B2 PdAl, Mn_Pd, 1 in every 16 substituted by r2SCAN (remark: doubtful) => ΔE_sub 1.78 eV
Ta5NbC3 in P3m1, W substituting for Ta (site 4 of 5), 1 in 20 by PET-MAD-S 1.6 (machine-learned potential) => ΔE_sub 0.95 eV
Sc2ZnAl2 in P4/mbm, Ga_Al, 1 in every 16 substituted by PET-MAD-S 1.6 (machine-learned potential) => ΔE_sub -0.46 eV
Au3Ag7 in P-1, In substituting for Au (next to 10 Ag and 2 Au), 1 in 9 by HSE06 (remark: doubtful) => ΔE_sub -0.14 eV
Nb4RhPt3 in P4/mmm, Zr_Nb (next to 4 Nb and 8 Pt), 1 in every 16 substituted by PET-OMat-S (machine-learned potential) => ΔE_sub -0.40 eV
TiTa2V3C3 in P3m1, W_V (site 1 of 3), 1 in every 12 substituted by optB86b-vdW (remark: doubtful: it includes the strain energy of another functional's geometry) => ΔE_sub 0.31 eV
PtPb2 in I4/mcm, As_Pb, 1 in every 16 substituted by HSE06 (remark: doubtful: it includes the strain energy of another functional's geometry) => ΔE_sub 0.44 eV
Bi3SbS3Te3 in Cm, I_S (next to 3 Bi), 1 in every 9 substituted by r²SCAN+D3(BJ) => ΔE_sub 0.15 eV
MgC2 in P4_2/mnm, Ir_Mg, 1 in every 16 substituted by r2SCAN => ΔE_sub 2.69 eV
MgBi2O6 in P42/mnm, Pb substituting for Bi, 1 in 8 by r2SCAN => ΔE_sub 1.75 eV
stannite Cu2ZnSiS4, Te_S, 1 in every 16 substituted by BEEF-vdW (remark: doubtful: it includes the strain energy of another functional's geometry) => ΔE_sub 1.37 eV
LaCu2Sb2Se2O4 in I4/mmm, Au_Cu, 1 in every 8 substituted by r²SCAN+rVV10 => ΔE_sub 0.93 eV
TlTe in C2/c, Pb_Tl, 1 in every 16 substituted by PET-OMAD-S (machine-learned potential) => ΔE_sub -0.14 eV
MgCu2SiSe4 in Pmn2_1, Au_Cu, 1 in every 8 substituted by AM05 (remark: doubtful: it includes the strain energy of another functional's geometry) => ΔE_sub 0.61 eV
NbAu2 in P6/mmm, Sn_Au, 1 in every 18 substituted by r²SCAN+rVV10 (remark: doubtful) => ΔE_sub 1.02 eV
rhombohedral BaTiO3, Cu_Ti, 1 in every 9 substituted by PBEsol => ΔE_sub 10.05 eV
BaPd3Ge in Imma, As_Ge, 1 in every 6 substituted by PBEsol => ΔE_sub -0.17 eV
Ba2Au6ZnGa in R-3m, Si_Ga, 1 in every 4 substituted by PET-MAD-S 1.6 (machine-learned potential) => ΔE_sub 0.13 eV
HfSe3 in P2_1/m, In_Se (site 2 of 3), 1 in every 24 substituted by r²SCAN+D3(BJ)-ATM (remark: doubtful) => ΔE_sub 0.37 eV
CsCaCO3F in P-62m, Ge_C (site 2 of 2), 1 in every 6 substituted by PBEsol+D3(BJ) (remark: doubtful: it includes the strain energy of another functional's geometry) => ΔE_sub 2.27 eV
MgTiFe4 in F-43m, Zn_Mg, 1 in every 4 substituted by PET-OMat-S (machine-learned potential) => ΔE_sub -0.10 eV
BaSrAg2Te2F2 in P4mm, H_F, 1 in every 8 substituted by LDA (remark: doubtful: it includes the strain energy of another functional's geometry) => ΔE_sub 5.24 eV
Nb5Te4 in I4/m, Re_Nb (12-fold site), 1 in every 25 substituted by vdW-DF2 (remark: doubtful: it includes the strain energy of another functional's geometry) => ΔE_sub -2.60 eV
Sc6InGa in P4/mmm, Ta_Sc (next to 4 In and 8 Sc), 1 in every 24 substituted by PBEsol => ΔE_sub 0.94 eV
Ga7AlP7As in Cm, N_P (site 1 of 7), 1 in every 14 substituted by MACE-MPA-0+D3(BJ) (machine-learned potential) => ΔE_sub 0.62 eV
MgCu2-type BaPt2, Pd_Pt, 1 in every 16 substituted by PET-OMat-S (machine-learned potential) => ΔE_sub 0.25 eV
Sr3Cu4Al2 in C2/m, K_Sr (15-fold site), 1 in every 9 substituted by r²SCAN+SOC (remark: doubtful: it includes the strain energy of another functional's geometry) => ΔE_sub 1.19 eV
Pt2Sn3 in R-3c, Bi substituting for Sn, 1 in 18 by r2SCAN => ΔE_sub 0.44 eV
Sc5Ge3 in P6_3/mcm, Ta_Ge, 1 in every 12 substituted by r2SCAN => ΔE_sub 4.17 eV
Ca2MgPt4Al3 in P-4m2, Li_Mg, 1 in every 4 substituted by SevenNet-l3i5 (machine-learned potential) => ΔE_sub 0.15 eV
CaZnIn in Pnma, Cd_In, 1 in every 8 substituted by GAM (remark: doubtful: it includes the strain energy of another functional's geometry) => ΔE_sub 0.14 eV
MgCd2Zn3O6 in Pm, In_Cd (site 1 of 2), 1 in every 4 substituted by MACE-MPA-0+D3(BJ) (machine-learned potential) => ΔE_sub -0.84 eV